Calculations on Ti4GaAlN2 (P-6m2) with r2SCAN+SOC yield a density of states within about 0.2 eV of the Fermi level of 0.425 states/eV per atom.
Calculations on HfV3C2N2 (Pmmm) with optB86b-vdW yield a density of states within about 0.2 eV of the Fermi level of 0.595 states/eV per atom.
With DFT-PBEsol, we obtain for Hf₃ScP₄ (No. 156) a density of states within about 0.2 eV of the Fermi level of 0.315 states/eV per atom, a shear modulus (Hill average) of 88.31 GPa, a Young's modulus (Hill average) of 218.8 GPa, an elastic constant C11 of 221.8 GPa, an elastic constant C12 of 82.11 GPa and an elastic constant C13 of 100.7 GPa.
Calculations on Co3Ge2 (R-3m) with r2SCAN+rVV10 yield a density of states within about 0.2 eV of the Fermi level of 0.666 states/eV per atom, a spin polarisation near the Fermi level of -18.38 % and a largest spin moment on one atom of 1.049 μB.
With revTPSS, we obtain for SrMgSn₃ (No. 119) a density of states within about 0.2 eV of the Fermi level of 0.494 states/eV per atom.
With OFR2, we obtain for Nb₇V (No. 139) a density of states within about 0.2 eV of the Fermi level of 1.556 states/eV per atom.
Calculations on Au₂Al (No. 194) with MS-B86bl yield a density of states within about 0.2 eV of the Fermi level of 0.284 states/eV per atom.
Calculations on MgZr₂Si (No. 123) (lattice parameters set to MgZr₂Ga values) with MS2 yield a density of states within about 0.2 eV of the Fermi level of 0.874 states/eV per atom and a mean Fermi velocity of 3.583 10⁵ m/s.
Calculations on BaZn₂SiGe (No. 44) with mBEEF yield a density of states within about 0.2 eV of the Fermi level of 0.253 states/eV per atom.
With OFR2, we obtain for YCuNiGe₂ (No. 119) a density of states within about 0.2 eV of the Fermi level of 0.396 states/eV per atom.
With SOGGA, we obtain for chalcopyrite CuTlTe₂ (lattice parameters set to CuInTe₂ values) a density of states within about 0.2 eV of the Fermi level of 0.095 states/eV per atom.
With revTPSS, we obtain for HfZrCo2Zn (Imm2) (+2.25% uniaxial strain along [010], other dimensions held) a density of states within about 0.2 eV of the Fermi level of 0.901 states/eV per atom.